Computed values

tetragonal FeRh$_2$Ta$_3$ (P4/mmm, No. 123), on the lattice of Hf3FeRh2
functional: r²SCAN
N(E) within ~0.2 eV of E$_F$: 1.024 states/eV per atom
degree of spin polarisation around E$_F$: 16.04 %
maximum atom-resolved spin moment: 2.175 μB

PtPbSeTe (Pmn21)
functional: r²SCAN+rVV10
N(E) within ~0.2 eV of E$_F$: 0.377 states/eV per atom